First-principles data

Mo(OH)Cl<sub>4</sub> adspecies on the Si termination of tetragonal MoSi<sub>2</sub>(112) | rev-vdW-DF2 | minimum bond length from adsorbed-species molybdenum to surface silicon 2.48 Å | shortest Mo(adsorbate)–Mo(surface) bond length 3.30 Å | minimum bond length from adsorbed-species chlorine to surface silicon 2.17 Å | minimum bond length from adsorbed-species oxygen to surface silicon 1.72 Å | r<sub>max</sub>(Mo–Cl), adsorbate-internal bonds 2.77 Å | r(Mo–O) within the adsorbate 2.26 Å